DFT results

Ga5AlAs6 (space group R3), +2.4% biaxial strain in the (0001) plane / PET-MAD-S 1.6 (machine-learned potential) / strain energy per atom 12.06 meV atom⁻¹ / average in-plane normal stress (+ tensile, − compressive) 3.421 GPa
MgSnAs2 (space group R3m), +3% uniaxial strain along [0001] / MACE-MPA-0 (machine-learned potential) / strain energy per atom 3.575 meV atom⁻¹ / stress along the uniaxial loading direction (positive for tension) 1.342 GPa
HgIn (space group R3̄m), (0001)-plane biaxial strain: +1.2% / DFT (r2SCAN) (remark: doubtful: the k-mesh, or the interpolation on it, may be too coarse) / strain energy per atom 0.732 meV atom⁻¹ / average in-plane normal stress (+ tensile, − compressive) 0.341 GPa
InGa₃O₆ (space group Cm), uniaxially strained by +2.4% along [001] / GFN1-xTB (tight binding) / strain energy per atom 3.386 meV atom⁻¹ / stress along the uniaxial loading direction (positive for tension) 3.793 GPa
TaNbN₂ (space group C2), biaxially strained by +1% in the (010) plane, cell otherwise fixed / PET-MAD-S 1.6 (machine-learned potential) / strain energy per atom 4.534 meV atom⁻¹ / average in-plane normal stress (+ tensile, − compressive) 6.237 GPa
Hf₂TiNiSi₄ (space group Pm), +1.8% [100]/[010] shear strain / PET-MAD-S 1.6 (machine-learned potential) / strain energy per atom 1.492 meV atom⁻¹ / shear stress 1.693 GPa
NaCl-type GdN, (110)-plane biaxial strain: +0.5% / PET-OMat-S (machine-learned potential) / strain energy per atom 0.710 meV atom⁻¹ / average in-plane normal stress (+ tensile, − compressive) 1.486 GPa
ScInN2 (space group R-3m), -1.5% uniaxial strain along [0001] / PET-MAD-S 1.6 (machine-learned potential) / strain energy per atom 2.722 meV atom⁻¹ / stress along the uniaxial loading direction (positive for tension) -4.969 GPa
Ge₂Bi₂Te₅ (space group R3m), uniaxially strained by -1.5% along [11̄00] / DFT-LDA / strain energy per atom 1.359 meV atom⁻¹ / stress along the uniaxial loading direction (positive for tension) -0.963 GPa
Sr₃ZrTi₂O₉ (space group P4/mmm), (001)-plane biaxial strain: +0.8% / DFT (PBE) / strain energy per atom 1.707 meV atom⁻¹ / average in-plane normal stress (+ tensile, − compressive) 2.693 GPa
β-SiC, uniaxially strained by +1.2% along [110] / MACE-MPA-0 (machine-learned potential) / strain energy per atom 1.863 meV atom⁻¹ / stress along the uniaxial loading direction (positive for tension) 4.700 GPa
Mn₃PtN (space group R3̄m), (101̄0)-plane biaxial strain: +2% / PET-OMat-S (machine-learned potential) / strain energy per atom 9.663 meV atom⁻¹ / average in-plane normal stress (+ tensile, − compressive) 6.021 GPa
Fe₂SeTe (space group P6̄m2), uniaxial ε_[11̄00] = +3%, ε_⊥ = 0 / SevenNet-l3i5 (machine-learned potential) / strain energy per atom 8.347 meV atom⁻¹ / stress along the uniaxial loading direction (positive for tension) 5.185 GPa
BaMnSb₂ (space group I4/mmm), uniaxially strained by +1.5% along [110] / SevenNet-0 (machine-learned potential) / strain energy per atom 0.885 meV atom⁻¹ / stress along the uniaxial loading direction (positive for tension) 0.597 GPa
InPO4 (space group Pnma), -2.4% uniaxial strain along [010] / PET-OMAD-S (machine-learned potential) / strain energy per atom 2.868 meV atom⁻¹ / stress along the uniaxial loading direction (positive for tension) -3.076 GPa
GeSi₂ (space group Cm), uniaxial ε_[010] = +2%, ε_⊥ = 0 / DFT (PBEsol) / strain energy per atom 4.301 meV atom⁻¹ / stress along the uniaxial loading direction (positive for tension) 3.252 GPa
Mo₂PtAg (space group Pmm2), uniaxial ε_[001] = +2%, ε_⊥ = 0 / PET-OMAD-S (machine-learned potential) / strain energy per atom 6.764 meV atom⁻¹ / stress along the uniaxial loading direction (positive for tension) 6.979 GPa
MgZnSn₂O₆ (space group R3), (112̄0)-plane biaxial strain: +1% / DFT (PBE) / strain energy per atom 1.504 meV atom⁻¹ / average in-plane normal stress (+ tensile, − compressive) 2.247 GPa
WMoS2Se2, sheet, +1.5% biaxial strain in its plane / Stillinger-Weber (force field) / strain energy per atom 5.826 meV atom⁻¹ / mean in-plane 2D stress (positive = tensile) 2.014 N/m
Ca3WO6 (space group P21/c), -0.8% biaxial strain in the (001) plane / SevenNet-l3i5 (machine-learned potential) / strain energy per atom 1.272 meV atom⁻¹ / average in-plane normal stress (+ tensile, − compressive) -1.920 GPa
Pb₅CdTe₆ (space group C2/m), uniaxial ε_[010] = +4.5%, ε_⊥ = 0 / GFN1-xTB (tight binding) / strain energy per atom 19.44 meV atom⁻¹ / stress along the uniaxial loading direction (positive for tension) 4.071 GPa
Ge₂Si₂C (space group R3m), (0001)-plane biaxial strain: -3% / MACE-MPA-0 (machine-learned potential) / strain energy per atom 10.78 meV atom⁻¹ / average in-plane normal stress (+ tensile, − compressive) -2.985 GPa
C15 CaAl2 (space group Fd-3m), +1% biaxial strain in the (001) plane / PET-OMAD-S (machine-learned potential) / strain energy per atom 1.488 meV atom⁻¹ / average in-plane normal stress (+ tensile, − compressive) 1.120 GPa
Cd2SSe (space group Pmn21), +2.4% shear strain between [100] and [010] / DFT (PBEsol) / strain energy per atom 0.709 meV atom⁻¹ / shear stress 0.354 GPa
MgCaO2 (space group R-3m), +2% biaxial strain in the (11-20) plane, other dimensions held / CHGNet 0.3.0 (machine-learned potential) / strain energy per atom 7.506 meV atom⁻¹ / average in-plane normal stress (+ tensile, − compressive) 4.716 GPa
CoPt2Ni (space group P3m1), -3% biaxial strain in the (0001) plane / EAM (force field) / strain energy per atom 26.34 meV atom⁻¹ / average in-plane normal stress (+ tensile, − compressive) -11.31 GPa
Hf₄ZrC₅ (space group R3̄m), (0001)-plane biaxial strain: +2% / PET-OMat-S (machine-learned potential) / strain energy per atom 14.82 meV atom⁻¹ / average in-plane normal stress (+ tensile, − compressive) 9.249 GPa
thortveitite-type In₂Si₂O₇, uniaxially strained by -1.2% along [100] / PBE+D3 / strain energy per atom 1.070 meV atom⁻¹ / stress along the uniaxial loading direction (positive for tension) -2.324 GPa
Al₄SnO₈ (space group C2/m), biaxially strained by +1.5% in the (001) plane, cell otherwise fixed / rigid-ion Morse (force field) / strain energy per atom 6.614 meV atom⁻¹ / average in-plane normal stress (+ tensile, − compressive) 6.726 GPa
TiAsCl (space group P3m1), -0.5% biaxial strain in the (0001) plane / DFT-LDA / strain energy per atom 0.426 meV atom⁻¹ / average in-plane normal stress (+ tensile, − compressive) -0.711 GPa
Ti₂CuAl (space group P4/mmm), (001)-plane biaxial strain: -0.5% / PET-OMAD-S (machine-learned potential) / strain energy per atom 0.223 meV atom⁻¹ / average in-plane normal stress (+ tensile, − compressive) -0.503 GPa
Ta₃SbO₁₀ (space group Pmm2), uniaxially strained by +1.2% along [001] / PET-OMAD-S (machine-learned potential) / strain energy per atom 1.559 meV atom⁻¹ / stress along the uniaxial loading direction (positive for tension) 3.006 GPa